DFT results

Formula  Functional  Result
cubic TbTe(100) grown on hexagonal Na3As(0001)  r2SCAN+rVV10  shortest nearest-neighbour distance across the interface 2.86 Å; interface dipole potential 1.63 eV
cubic GdSb(100) grown on trigonal Ge2Sb2Te5(0001)  r2SCAN+rVV10  shortest nearest-neighbour distance across the interface 3.32 Å; interface dipole potential -0.12 eV
orthorhombic TiP2S6(100) grown on tetragonal Cu2ZnSnS4(100)  r2SCAN+rVV10  shortest nearest-neighbour distance across the interface 2.19 Å
cubic LaMg(111) grown on rhombohedral ZnSnF6(01-12)  r2SCAN+rVV10  shortest nearest-neighbour distance across the interface 1.95 Å; interface dipole potential -2.22 eV
cubic ThTe(100) grown on monoclinic TaON(111)  r2SCAN+rVV10  shortest nearest-neighbour distance across the interface 2.20 Å; interface dipole potential -0.45 eV
hexagonal Hf(0001) grown on triclinic Mg2V2O7(001)  r2SCAN+rVV10  shortest nearest-neighbour distance across the interface 2.06 Å; interface dipole potential 0.29 eV
cubic Al(110) grown on orthorhombic YScO3(001)  r2SCAN+rVV10  shortest nearest-neighbour distance across the interface 1.78 Å; interface dipole potential 0.83 eV
hexagonal Re(0001) grown on tetragonal Ba2OTe(001)  r2SCAN+rVV10  shortest nearest-neighbour distance across the interface 2.91 Å; interface dipole potential 2.91 eV